When In2SnPb [I-4m2] (-2% uniaxial strain along [010]) is calculated with r²SCAN, the mean transverse strain is 0.818 %.

When ScGaAl2N4 [P-42m] (-3% [001] uniaxial strain) is calculated with r²SCAN, the mean transverse strain is 1.183 %.